pristine α-Al2O3(0001), reaction Al(hfac)3* + 3 H* (on O) → Al vacancy holding 3 H + Al(hfac)3(g) at a top Al atom (originally bonded to 3 O), simulation cell with a 1.37 nm² cross-section parallel to the surface
functional: RPBE//r²SCAN+rVV10
remark: not checked against measurements; a state may be metastable; crowded by its periodic images
desorption energy of the etch product: 0.66 eV

AlHCl/Ni(111)
functional: r²SCAN+rVV10//rev-vdW-DF2
remark: the same calculation in rev-vdW-DF2 missed its lab check; some starts fell apart, so it may be short-lived
formation energy (against Al(s) and HCl(g)): -2.30 eV

amorphous In-Zn-O with In:Zn = 1:5, O atom (bonded to 1 In and 3 Zn; 2.83 Å from the defect) at interstitial H (charge +1; as a hydroxyl; nearest metals Zn at 2.4 Å, Zn at 2.4 Å, Zn at 2.4 Å, Zn at 2.5 Å and Zn at 2.5 Å)
functional: HSE06 on r²SCAN geometries
remark: such values missed their lab check; a learned potential made the glass; the sign means little, as η is near 1
quadrupole coupling C_Q of ¹⁷O: 2.33 MHz

surface reaction HCHO* → HCO* + H* on the (111) face of iridium at an initial methylcyclopentadienyl (MeCp) coverage of 1.9 nm⁻², 1.61 nm² of surface per periodic cell
functional: harmonic transition-state theory on rev-vdW-DF2
remark: this method missed its lab check on clean surfaces' barriers; the saddle is mainly another motion than the bond's breaking
log10 of the forward rate constant in s⁻¹ (200 °C): 11.7
log10 of the forward rate constant in s⁻¹ (300 °C): 11.9
log10 of the forward rate constant in s⁻¹ (400 °C): 12.0
log10 of the backward rate constant in s⁻¹ (300 °C, per site at unit coverages): 5.9

gas-phase dissociative ionization e⁻ + MnMe2 → MnMe + CH3⁺ + 2 e⁻
functional: CCSD(T)//ωB97X-D3(BJ)
remark: not checked against measurements; a ground state's spin is unsure
thermochemical threshold energy at 0 K: 12.57 eV

layered hexagonal (held flat) GaN with Lu on 8.33% of the cation sites, clamped to the wurtzite phase's (0001) plane at +1% biaxial strain, one quasi-random Ga44Lu4N48 cell
functional: HSE06 on r²SCAN+rVV10 geometries
remark: not checked against measurements
energy relative to the wurtzite film: 471.1 meV per formula unit

ZnO (space group P63mc) doped with 2.6×10²¹ cm⁻³ H (6.25% of the O sublattice), periodically repeated neutral impurity with 3m point symmetry, at the pure host's r2SCAN lattice constants, SOC not included
functional: TASK on r²SCAN geometries
remark: the same calculation in HSE06 missed its lab check; another form is close in energy, and other methods may prefer it
theoretical change in the band gap on doping (between the host-like band edges): 0.316 eV

IGZO (InGaZnO4) (P2/m), complex formed by a W substitutional on In and an In vacancy (W_In–V_In), Ga and Zn ordered in rows, charge +2, spin 1, on the In site with 6 O at a mean 2.19 Å and the In site with 6 O at a mean 2.19 Å, about C2 symmetry, nucleus: In with 6 O at 2.13 to 2.21 Å, 2.19 Å from the atom with the most spin
functional: r²SCAN on HSE06 geometries
quadrupole coupling eQVzz/h of ¹¹⁵In: 151 MHz
net spin on the atom (in its Voronoi cell): -0.010 electrons